First-principles data

At the DFT-r2SCAN level, an O atom (bonded to 1 In, 1 Ga and 1 Zn; 3.68 Å from the defect) at an O vacancy holding two H (charge +2; as one H on metal and a hydroxyl; the missing O was bonded to 2 Ga and 1 Zn; nearest metals Ga at 1.9 Å, Ga at 1.9 Å, Zn at 2.6 Å, In at 3.6 Å and Ga at 3.8 Å) in amorphous InGaZnO4 of low density (5.24 g/cm³) (remark: such values missed their lab check; a learned potential made the glass) shows a C_Q(¹⁷O) of 6.49 MHz and an electric-field-gradient (EFG) asymmetry η of 0.72.

At the r2SCAN with semicore states level, an O atom (bonded to 2 Ga and 1 Zn at 1.83 to 1.98 Å) in a-InGaZnO (In:Ga:Zn = 1:3:2) (no defects, quench #1) (remark: such values missed their lab check; a learned potential made the glass) shows a C_Q(¹⁷O) of 5.52 MHz.

According to LAK on r2SCAN geometries, an O atom (bonded to 2 Ga and 1 Zn; 2.25 Å from the defect) at interstitial H (charge -1; as a hydroxyl; nearest metals Zn at 2.5 Å, Zn at 2.6 Å, In at 2.7 Å, Ga at 3.0 Å and Zn at 3.0 Å) in a-InGaZnO (In:Ga:Zn = 1:3:6) (remark: such values missed their lab check; a learned potential made the glass; it may ionize in a larger cell; metals trap two of the electrons, and in HSE06 such forms are almost never as stable as charge +1; includes a lasting rearrangement of the glass; the sign means little, as η is near 1) has a C_Q(¹⁷O) of -4.51 MHz.

At the DFT-r2SCAN level, an O atom (bonded to 1 In, 1 Ga and 2 Zn; 2.55 Å from the defect) at an O vacancy holding one H (charge +1; as H on metal; the missing O was bonded to 3 In and 1 Ga; nearest metals Ga at 1.8 Å, In at 2.2 Å, In at 2.3 Å, In at 2.3 Å and In at 3.4 Å) in amorphous In-Ga-Zn oxide (In:Ga:Zn = 5:1:3) (remark: such values missed their lab check; a learned potential made the glass) shows a C_Q(¹⁷O) of 2.78 MHz and an electric-field-gradient (EFG) asymmetry η of 0.67.

At the DFT-r2SCAN level, an O atom (bonded to 2 In and 2 Zn; 2.98 Å from the defect) at interstitial H (charge -1; as H on metal; nearest metals Zn at 1.6 Å, In at 2.1 Å, Zn at 2.6 Å, Zn at 2.7 Å and Zn at 3.1 Å) in a-InGaZnO (In:Ga:Zn = 3:1:2) (remark: such values missed their lab check; a learned potential made the glass; usually not the lowest form at this charge) shows a C_Q(¹⁷O) of 3.01 MHz and an electric-field-gradient (EFG) asymmetry η of 0.52.

According to r2SCAN with semicore states, an O atom (bonded to 2 In and 1 Ga at 1.83 to 2.10 Å) in a-InGaZnO (In:Ga:Zn = 2:1:1) (no defects, quench #7) (remark: such values missed their lab check; a learned potential made the glass) has a C_Q(¹⁷O) of 4.65 MHz.

According to DFT-r2SCAN, an O atom (bonded to 1 Ga and 2 Zn; 3.27 Å from the defect) at an O vacancy holding one H (charge +1; as H on metal; the missing O was bonded to 3 Ga; nearest metals Ga at 1.8 Å, Ga at 2.0 Å, Ga at 2.3 Å, Ga at 3.3 Å and Zn at 3.4 Å) in a-Ga-Zn-O (cation ratio Ga:Zn = 2:1) (remark: such values missed their lab check; a learned potential made the glass) has a C_Q(¹⁷O) of -3.97 MHz and an electric-field-gradient (EFG) asymmetry η of 0.77.

At the DFT-r2SCAN level, an O atom (bonded to 3 Ga; 3.42 Å from the defect) at an O vacancy holding two H (charge +2; as one H on metal and a hydroxyl; the missing O was bonded to 1 In and 2 Ga; nearest metals Ga at 1.6 Å, In at 2.1 Å, Ga at 2.7 Å, Ga at 3.0 Å and In at 3.2 Å) in a-In-Ga-O (cation ratio In:Ga = 1:1) (remark: such values missed their lab check; a learned potential made the glass) shows a C_Q(¹⁷O) of 5.37 MHz and an electric-field-gradient (EFG) asymmetry η of 0.47.

At the HSE06 on r2SCAN geometries level, an O atom (bonded to 1 In and 2 Ga; 3.85 Å from the defect) at interstitial H (charge +1; as a hydroxyl; nearest metals Ga at 2.3 Å, Zn at 2.4 Å, Ga at 2.5 Å, Zn at 2.7 Å and Ga at 2.9 Å) in a-InGaZnO (In:Ga:Zn = 1:2:1) (remark: such values missed their lab check; a learned potential made the glass) shows a C_Q(¹⁷O) of 5.09 MHz.

According to r2SCAN with semicore states, an O atom (bonded to 1 In, 1 Ga and 2 Zn at 1.84 to 2.38 Å) (the lower in coupling of 2 such) in amorphous In-Ga-Zn oxide (In:Ga:Zn = 1:1:4) (defect-free, quenched sample 2) (remark: such values missed their lab check; a learned potential made the glass) has a C_Q(¹⁷O) of 1.67 MHz.

At the LAK on r2SCAN geometries level, an O atom (bonded to 3 In and 1 Ga; 2.51 Å from the defect) at interstitial H (charge -1; as H on metal; nearest metals Ga at 1.6 Å, Ga at 2.1 Å, Ga at 3.1 Å, In at 3.2 Å and In at 3.2 Å) in amorphous In-Ga-Zn oxide (In:Ga:Zn = 3:1:1) (remark: such values missed their lab check; a learned potential made the glass; usually not the lowest form at this charge; the sign means little, as η is near 1) shows a C_Q(¹⁷O) of -1.52 MHz.